Computed values

Compound  Symmetry  Case  Functional  Remark  Result
HfCoSn  P-62c  -  optB86b-vdW  -  density of states N(E) averaged over approximately EF ± 0.4 eV 0.456 states/eV per atom
hexagonal Co3 Mo1 Rh3 Ta1  P-6m2, No. 187  -  PBEsol  -  density of states N(E) averaged over approximately EF ± 0.4 eV 0.860 states/eV per atom; DOS spin polarization near EF -1.05 %; largest single-site spin moment (m_max) 0.273 μB
tetragonal Co1 Sn4 (0 0 1) surface  I41/acd, No. 142  5.8 Å thin film  LDA  -  calculated Eg 0.0 eV
V4Cr3  Cm  (010) surface, 7.2 Å film  r2SCAN  -  E_vac − EF 4.0 eV
orthorhombic HfGeO4 (hafnium germanate)  Cmmm, No. 65  neutral V(Ge), supercell size: 24 atoms  r2SCAN  -  total spin moment ms of the cell 4 μB; largest single-site spin moment (m_max) 0.945 μB
hexagonal Nb1 Ni17  P-6m2, No. 187  widely separated impurity pair  r2SCAN  -  density of states N(E) averaged over approximately EF ± 0.4 eV 1.280 states/eV per atom; DOS spin polarization near EF -68.83 %; total spin moment ms of the cell 17.68 μB; largest single-site spin moment (m_max) 0.719 μB
BaHAt  P4/nmm  neutral Ba interstitial, 24-atom cell  rVV10  doubtful: the moment doesn't fit the electron count, so bands are partly filled on this k-mesh  total spin moment ms of the cell 1.482 μB; largest single-site spin moment (m_max) 0.111 μB
monoclinic B2 La4 N5  C2/m, No. 12  neutral V(B), supercell size: 33 atoms  optB88-vdW  -  density of states N(E) averaged over approximately EF ± 0.4 eV 0.126 states/eV per atom